Computed values

orthorhombic NiAl [Pmmn] by r2SCAN → unscreened intraband plasma energy 5.49 eV, minimum unscreened plasma energy over polarizations 5.15 eV, lowest plasmon energy ħω_pl 18.02 eV, solar absorptance of an opaque sample 42 %, visible light transmittance of a 10 nm film 35 %, width of the hyperbolic region 0.00 eV
orthorhombic Y<sub>3</sub>Ga<sub>2</sub>Sn<sub>3</sub> [Cmcm] by r2SCAN → unscreened intraband plasma energy 3.28 eV, minimum unscreened plasma energy over polarizations 3.14 eV, lowest plasmon energy ħω_pl 13.91 eV, solar absorptance of an opaque sample 42 %, visible light transmittance of a 10 nm film 19 %, width of the hyperbolic region 0.00 eV
monoclinic Pd<sub>3</sub>PtGe<sub>4</sub> [Pm] by r2SCAN → unscreened intraband plasma energy 4.86 eV, minimum unscreened plasma energy over polarizations 4.36 eV, lowest plasmon energy ħω_pl 17.88 eV, solar absorptance of an opaque sample 42 %, visible light transmittance of a 10 nm film 20 %, width of the hyperbolic region 0.00 eV
Cs2YZn3F12 [R-3m] by r2SCAN → unscreened intraband plasma energy 1.36 eV, minimum unscreened plasma energy over polarizations 0.09 eV, lowest plasmon energy ħω_pl 1.37 eV, spectral width of the transmission window above the plasmon 6.84 eV, solar absorptance of an opaque sample 83 %, visible light transmittance of a 10 nm film 97 %
orthorhombic Y<sub>2</sub>AgSi [Amm2] by r2SCAN → unscreened intraband plasma energy 2.58 eV, minimum unscreened plasma energy over polarizations 1.83 eV, lowest plasmon energy ħω_pl 13.30 eV, LSPR quality factor −ε′/ε″ (λ = 633 nm) 0.02, solar absorptance of an opaque sample 50 %, visible light transmittance of a 10 nm film 31 %
hexagonal Y<sub>6</sub>RuGa<sub>2</sub> [P-62m] by r2SCAN → unscreened intraband plasma energy 2.00 eV, lowest plasmon energy ħω_pl 12.92 eV, solar absorptance of an opaque sample 46 %, visible light transmittance of a 10 nm film 32 %, width of the hyperbolic region 0.00 eV, average interband contribution to Im(ε) in the 800–2500 nm range 37
tetragonal V<sub>2</sub>AuSn [I4/mmm] by r2SCAN → unscreened intraband plasma energy 3.59 eV, minimum unscreened plasma energy over polarizations 3.54 eV, lowest plasmon energy ħω_pl 14.43 eV, solar absorptance of an opaque sample 50 %, visible light transmittance of a 10 nm film 20 %, width of the hyperbolic region 0.00 eV
monoclinic Ca<sub>2</sub>SnSbO<sub>6</sub> [P2<sub>1</sub>/m] by r2SCAN → unscreened intraband plasma energy 2.31 eV, minimum unscreened plasma energy over polarizations 1.26 eV, lowest plasmon energy ħω_pl 1.65 eV, onset of interband transitions 3.92 eV, spectral width of the transmission window above the plasmon 2.27 eV, solar absorptance of an opaque sample 74 %
NbFe2Pt3 [P4/mmm] by r2SCAN → unscreened intraband plasma energy 4.93 eV, minimum unscreened plasma energy over polarizations 2.35 eV, LSPR quality factor −ε′/ε″ (λ = 633 nm) 0.20, solar absorptance of an opaque sample 35 %, visible light transmittance of a 10 nm film 16 %, width of the hyperbolic region 0.00 eV
rhombohedral V<sub>2</sub>MoCr<sub>2</sub> [R-3m] by r2SCAN → unscreened intraband plasma energy 5.42 eV, minimum unscreened plasma energy over polarizations 4.97 eV, lowest plasmon energy ħω_pl 10.89 eV, solar absorptance of an opaque sample 35 %, visible light transmittance of a 10 nm film 13 %, width of the hyperbolic region 0.00 eV
tetragonal Ti<sub>2</sub>FeGa [P4/mmm] by r2SCAN → unscreened intraband plasma energy 2.98 eV, minimum unscreened plasma energy over polarizations 1.81 eV, lowest plasmon energy ħω_pl 15.53 eV, solar absorptance of an opaque sample 45 %, visible light transmittance of a 10 nm film 20 %, width of the hyperbolic region 0.00 eV
orthorhombic Cu<sub>6</sub>Ag [Immm] by r2SCAN → unscreened intraband plasma energy 8.63 eV, minimum unscreened plasma energy over polarizations 8.43 eV, LSPR quality factor −ε′/ε″ (λ = 633 nm) 1.4, solar absorptance of an opaque sample 19 %, visible light transmittance of a 10 nm film 41 %, average interband contribution to Im(ε) in the 800–2500 nm range 5.3